Computed values

Sc4P2SbAsO16 [Immm] | HSE06 | Sc2PSbO8–Sc2PAsO8 mixing energy (Cmmm endmembers as reference): 3.894 meV/atom